Simulation summary

At the rev-vdW-DF2 level, a lone In ad-atom directly on AlN(10-10), with no layer in between (remark: the same calculation in r2SCAN+rVV10 missed its lab check on metal adatoms) shows an adsorption energy from the free atom (negative if bound) of -1.991 eV.
At the rev-vdW-DF2 level, a single Si adatom on Si(100)-(2×1), with one Cl on each dimer atom (remark: not checked against measurements; the adatom is metastable, as it's lower once it enters or rearranges the surface) shows an adsorption energy from the free atom (negative if bound) of -2.144 eV.
According to PBEsol, a single Cu adatom on Al(111) with Ga in a quarter of its top layer (remark: the same calculation in r2SCAN+rVV10 missed its lab check on metal adatoms; the adatom is metastable, as it's lower once it enters or rearranges the surface; the added element's arrangement is assumed) has an adsorption energy from the free atom (negative if bound) of -3.162 eV.
At the PBEsol level, a lone Mn adatom on 3% biaxially compressed W(110) (remark: the same calculation in r2SCAN+rVV10 missed its lab check on metal adatoms) shows an adsorption energy from the free atom (negative if bound) of -3.884 eV.